Compound	Space group	Method	Result
C18H10FeN4	P-1	r²SCAN+rVV10	mean net atomic charge of Fe from Bader analysis 0.85 e; mean net atomic charge of C from Bader analysis 0.16 e; mean net atomic charge of N from Bader analysis -1.23 e; mean net atomic charge of H from Bader analysis 0.11 e
lanthanum copper molybdenum oxide (La4Cu3MoO12)	P2_1/m	r²SCAN+U	mean net atomic charge of La from Bader analysis 2.20 e; mean net atomic charge of Cu from Bader analysis 1.12 e; mean net atomic charge of Mo from Bader analysis 2.79 e; mean net atomic charge of O from Bader analysis -1.24 e
iridium niobium sulfide (IrNb3S6)	P6_322	r²SCAN	mean net atomic charge of Ir from Bader analysis 0.50 e; mean net atomic charge of Nb from Bader analysis 1.54 e; mean net atomic charge of S from Bader analysis -0.86 e
MgHfRh2	P4/mmm	r²SCAN	mean net atomic charge of Mg from Bader analysis 1.59 e; mean net atomic charge of Hf from Bader analysis 1.61 e; mean net atomic charge of Rh from Bader analysis -1.60 e
hafnium iron boride (HfFe4B)	P6/mmm	r²SCAN	mean net atomic charge of Hf from Bader analysis 1.65 e; mean net atomic charge of Fe from Bader analysis -0.21 e; mean net atomic charge of B from Bader analysis -0.82 e
Sr3NpO6	R-3	r²SCAN+U	mean net atomic charge of Sr from Bader analysis 1.61 e; mean net atomic charge of Np from Bader analysis 2.78 e; mean net atomic charge of O from Bader analysis -1.27 e
MgCoP2O7	C2	r²SCAN+U	mean net atomic charge of Mg from Bader analysis 1.79 e; mean net atomic charge of Co from Bader analysis 1.50 e; mean net atomic charge of P from Bader analysis 3.91 e; mean net atomic charge of O from Bader analysis -1.59 e
Ca2AgSn intermetallic	P4/mmm	r²SCAN	mean net atomic charge of Ca from Bader analysis 1.34 e; mean net atomic charge of Ag from Bader analysis -1.09 e; mean net atomic charge of Sn from Bader analysis -1.59 e
Sc4RhZn2In intermetallic	R-3m	r²SCAN	mean net atomic charge of Sc from Bader analysis 1.47 e; mean net atomic charge of Rh from Bader analysis -2.32 e; mean net atomic charge of Zn from Bader analysis -1.08 e; mean net atomic charge of In from Bader analysis -1.40 e
Ta5NbMo4 intermetallic	P4/mmm	r²SCAN	mean net atomic charge of Ta from Bader analysis 0.43 e; mean net atomic charge of Nb from Bader analysis 0.12 e; mean net atomic charge of Mo from Bader analysis -0.57 e
silver bismuth copper selenide (AgBi2CuSe4)	Pmn2_1	r²SCAN+rVV10	mean net atomic charge of Ag from Bader analysis 0.31 e; mean net atomic charge of Bi from Bader analysis 1.00 e; mean net atomic charge of Cu from Bader analysis 0.44 e; mean net atomic charge of Se from Bader analysis -0.69 e
Zr2Ni5Rh	Pbam	r²SCAN	mean net atomic charge of Zr from Bader analysis 1.61 e; mean net atomic charge of Ni from Bader analysis -0.47 e; mean net atomic charge of Rh from Bader analysis -0.87 e
yttrium scandium selenide (YSc2Se4)	P2/m	r²SCAN	mean net atomic charge of Y from Bader analysis 1.87 e; mean net atomic charge of Sc from Bader analysis 1.74 e; mean net atomic charge of Se from Bader analysis -1.34 e
potassium aluminum antimonide (K2Al2Sb3)	P2_1/c	r²SCAN+rVV10	mean net atomic charge of K from Bader analysis 0.77 e; mean net atomic charge of Al from Bader analysis 1.67 e; mean net atomic charge of Sb from Bader analysis -1.62 e
CoGaSn intermetallic	I4/mmm	r²SCAN	mean net atomic charge of Co from Bader analysis -0.42 e; mean net atomic charge of Ga from Bader analysis 0.17 e; mean net atomic charge of Sn from Bader analysis 0.25 e
C7H6N4NiS2	P2_1/c	r²SCAN+rVV10	mean net atomic charge of Ni from Bader analysis 1.20 e; mean net atomic charge of C from Bader analysis 0.47 e; mean net atomic charge of N from Bader analysis -1.36 e; mean net atomic charge of H from Bader analysis 0.09 e; mean net atomic charge of S from Bader analysis 0.19 e
Y6GeSi2S3	C2/m	r²SCAN	mean net atomic charge of Y from Bader analysis 1.77 e; mean net atomic charge of Ge from Bader analysis -1.99 e; mean net atomic charge of Si from Bader analysis -2.01 e; mean net atomic charge of S from Bader analysis -1.53 e
Ca2TaPt3Ge4	P-4m2	r²SCAN	mean net atomic charge of Ca from Bader analysis 1.45 e; mean net atomic charge of Ta from Bader analysis 1.19 e; mean net atomic charge of Pt from Bader analysis -1.30 e; mean net atomic charge of Ge from Bader analysis -0.04 e
Cu2OF2	Ibam	r²SCAN+U	mean net atomic charge of Cu from Bader analysis 1.31 e; mean net atomic charge of O from Bader analysis -1.05 e; mean net atomic charge of F from Bader analysis -0.78 e
LaScIr intermetallic	P4/nmm	r²SCAN	mean net atomic charge of La from Bader analysis 1.14 e; mean net atomic charge of Sc from Bader analysis 1.45 e; mean net atomic charge of Ir from Bader analysis -2.59 e
UP2O7	P1	r²SCAN+U	mean net atomic charge of U from Bader analysis 2.85 e; mean net atomic charge of P from Bader analysis 3.91 e; mean net atomic charge of O from Bader analysis -1.52 e
La4RuGe3	Pmm2	r²SCAN	mean net atomic charge of La from Bader analysis 1.22 e; mean net atomic charge of Ru from Bader analysis -1.14 e; mean net atomic charge of Ge from Bader analysis -1.24 e
hafnium zirconium niobium nitride (Hf2ZrNbN)	P4/mmm	r²SCAN	mean net atomic charge of Hf from Bader analysis 1.00 e; mean net atomic charge of Zr from Bader analysis 1.14 e; mean net atomic charge of Nb from Bader analysis -1.09 e; mean net atomic charge of N from Bader analysis -2.04 e
Sc5Pd2Bi intermetallic	I4/mcm	r²SCAN	mean net atomic charge of Sc from Bader analysis 1.36 e; mean net atomic charge of Pd from Bader analysis -2.24 e; mean net atomic charge of Bi from Bader analysis -2.10 e